{"formula": "BaZnHgGa2", "sg": "Imm2", "xc": "r2SCAN+SOC", "mean atomic volume [A^3/atom]": 23}
{"formula": "silicon ditelluride", "sg": "Pa-3", "xc": "BEEF-vdW", "mean atomic volume [A^3/atom]": 27}
{"formula": "NiAgPd2In2", "sg": "P3m1", "case": "-2% (11-20) biaxial strain", "xc": "r²SCAN", "mean atomic volume [A^3/atom]": 16}
{"formula": "Co2Si3", "sg": "P-4c2", "xc": "r²SCAN", "mean atomic volume [A^3/atom]": 12}
{"formula": "BeHg4Te5", "sg": "I-4", "xc": "GGA-PBEsol", "mean atomic volume [A^3/atom]": 32}
{"formula": "Hf2SnV2Se10", "sg": "P-3m1", "xc": "DFT-LDA", "mean atomic volume [A^3/atom]": 22}
{"formula": "Na2LiCa6N3S3", "sg": "C2/m", "xc": "GGA-PBEsol", "mean atomic volume [A^3/atom]": 19}
{"formula": "C4Cl6", "sg": "R-3m", "case": "under 4.5 GPa", "xc": "r2SCAN+D3(BJ)", "mean atomic volume [A^3/atom]": 18}
{"formula": "YLuAu4O8", "sg": "I-4", "xc": "SevenNet-l3i5 (machine-learned potential)", "mean atomic volume [A^3/atom]": 13}
{"formula": "Au2InSb", "sg": "P21/m", "case": "P21/m ordering, 60% unlike pairs", "xc": "GGA-PBEsol", "mean atomic volume [A^3/atom]": 21}
{"formula": "β-germanium nitride", "case": "+2% (11-20) biaxial strain", "xc": "HSE", "mean atomic volume [A^3/atom]": 13}
{"formula": "MoCo3Si4", "sg": "R3", "case": "-0.5% (0001) biaxial strain", "xc": "r²SCAN", "mean atomic volume [A^3/atom]": 12}